{"formula": "BrTeY", "sg": "Pmmn, #59", "xc": "r2SCAN+rVV10", "crystal density [g/cm^3]": 4.74, "decomposition energy ΔE_d (compound minus competing phases) [meV per atom]": 17, "E_coh [eV per atom]": 4.64}
{"formula": "HoAgS2", "sg": "P43212", "xc": "r2SCANh", "remark": "4f levels left out", "computed bandgap [eV]": 2.60}
{"formula": "DyAsO4", "sg": "I41/amd", "xc": "HSE06", "crystal density [g/cm^3]": 6.38, "decomposition energy ΔE_d (compound minus competing phases) [meV per atom]": -216}
{"formula": "GaN₄Ti₈", "sg": "I4/m, #87", "xc": "r2SCAN", "crystal density [g/cm^3]": 5.20, "decomposition energy ΔE_d (compound minus competing phases) [meV per atom]": 49, "E_coh [eV per atom]": 5.96, "density of states at the Fermi energy [per eV per atom]": 0.51}
{"formula": "PtSnSr", "sg": "Pnma, #62", "xc": "r2SCAN+rVV10, harmonic", "minimum r2SCAN phonon frequency at cell-doubling zone-boundary points (negative if imaginary) [1/cm]": 34, "r2SCAN wavenumber of the highest optical mode at Γ excluding the non-analytical term [1/cm]": 172, "lowest optical phonon frequency ω_opt(Γ) in r2SCAN (< 0 if imaginary) [1/cm]": 46, "average phonon frequency ⟨ω⟩ calculated with r2SCAN [1/cm]": 108, "zero-point energy (ZPE) calculated with r2SCAN [meV per atom]": 20.2, "upper-to-lower edge frequency ratio of the lowest phonon band gap from dispersion-corrected r2SCAN (1 if no gap)": 1}
{"formula": "Ag₈Pt", "sg": "I4/mmm, #139", "xc": "Ziman's formula (on r2SCAN's electron-phonon coupling, with PBEsol's spin-orbit correction)", "relative increase in electron-phonon resistivity with temperature at 300 K in r²SCAN (spin-orbit correction included, if any) [% per K]": 0.348}
{"formula": "AlFeO₆Sr₂", "sg": "P4/mmm, #123", "xc": "r2SCAN+U", "crystal density [g/cm^3]": 5.31, "decomposition energy ΔE_d (compound minus competing phases) [meV per atom]": 42, "density of states at the Fermi energy [per eV per atom]": 0.27}
{"formula": "F₃Mn₂O", "sg": "Imma, #74", "xc": "r2SCAN+U", "shear modulus G [GPa]": 42, "modulus of elasticity in tension [GPa]": 113}
{"formula": "Al₂Sn₂Sr₃", "sg": "Immm, #71", "xc": "r2SCAN+rVV10, with independent particles", "k_film(248 nm)": 2.07, "optical constant n of the film at a wavelength of 248 nm": 1.27}
{"formula": "GeSc₂Se", "sg": "R-3m, #166", "xc": "r2SCAN+rVV10", "magnetic moment [μ_B/atom]": 0.00}
{"formula": "Y2O2Te", "sg": "C2/c", "xc": "HSE06", "computed smallest direct band-gap energy E_g,dir [eV]": 2.75, "crystal density [g/cm^3]": 5.80, "decomposition energy ΔE_d (compound minus competing phases) [meV per atom]": -105}
{"formula": "Rb3ThF7", "sg": "Cm", "xc": "r2SCAN", "formation energy [eV per atom]": -3.68}
{"formula": "Ga₂MgZr", "sg": "P4/mmm, #123", "xc": "r2SCAN, for the best-conducting or the mean polarisation", "remark": "above a zero of ε1 at 1.29 eV that is too damped to count", "energy ħω_pl of the lowest plasma resonance (highest-conductivity or mean polarisation) [eV]": 14.98}
{"formula": "IrMo₅V₆", "sg": "Immm, #71", "xc": "the Boltzmann equation for a metal (on r2SCAN's electron-phonon coupling, with PBEsol's spin-orbit correction)", "electron λ_mfp (300 K, r2SCAN, any SOC correction applied) [nm]": 10.6, "intrinsic (phonon-limited) resistivity ρ_e-ph at T = 300 K (r²SCAN plus SOC correction, if any) [micro-ohm cm]": 9.95, "r2SCAN resistivity of a square wire of width 8 nm at 300 K, including any spin-orbit correction [micro-ohm cm]": 19.1, "electron momentum relaxation time at 300 K (Drude model) [fs]": 15.7, "r2SCAN electrical resistivity anisotropy ratio (max/min, including any SOC correction)": 1.24, "ρ_ph(300 K) along the best-conducting direction (r2SCAN, SOC-corrected where applicable) [micro-ohm cm]": 8.87}
{"formula": "In₂NTi₂", "sg": "R-3m, #166", "xc": "r2SCAN, for the best-conducting or the mean polarisation", "remark": "above a zero of ε1 at 2.03 eV that is too damped to count", "energy ħω_pl of the lowest plasma resonance (highest-conductivity or mean polarisation) [eV]": 13.84}
{"formula": "Ga₃SnSr₂", "sg": "P6/mmm, #191", "xc": "r2SCAN", "shear modulus G [GPa]": 38, "modulus of elasticity in tension [GPa]": 90}
{"formula": "O₃PbRb₂", "sg": "Cmc2₁, #36", "case": "(110) face", "xc": "r2SCAN", "VBM depth below vacuum [eV]": 3.46}
{"formula": "Cd3CrO6", "sg": "P-1", "xc": "r2SCAN+rVV10", "magnetic moment [μ_B/atom]": 0.00}
{"formula": "As₂DyNi₄", "sg": "P4₂/mnm, #136", "xc": "r2SCAN", "mean atomic volume [A^3/atom]": 13.8}
{"formula": "Cd₃O₉Ru₂", "sg": "P-1, #2", "xc": "r2SCAN", "formation energy [eV per atom]": -1.00}
{"formula": "normal spinel Al₂MgO₄", "xc": "HSE06, of the electrons alone, at long wavelengths", "double refraction": 0.000, "optical refractive index": 1.693, "lab value": "refractive index = 1.717 (spinel, at 589 nm, natural)"}
{"formula": "rutile ZnF2", "sg": "P42/mnm", "xc": "r2SCAN0", "static k value": 7.1}
{"formula": "gamma-CuTi", "sg": "P4/nmm, #129", "case": "(110) face", "xc": "r2SCAN", "electron work function [eV]": 4.46}
{"formula": "CrMgO₄", "sg": "Cmcm, #63", "xc": "HSE06", "computed smallest direct band-gap energy E_g,dir [eV]": 3.87}